Simulation summary

crystal & system & theory & VBM depth below vacuum [eV] \\
\hline
double perovskite Ca$_{2}$MgTeO$_{6}$ & (10$\bar{1}$) surface & r²SCAN & 6.41 \\